Simulation summary

Task: estimate the HSE06 result for nitrogen substituting for oxygen together with added fluorine near the amorphous SiO2/amorphous InGaZnO4 interface (6.5 Å into the amorphous InGaZnO4 from interface 1) (remark: one site in one model; its depth differs with its charge; not checked against measurements).
Answer: Eb (positive if bound) vs. interstitial F 5.1 Å into amorphous InGaZnO4, EF at the conduction band minimum of amorphous InGaZnO4 0.41 eV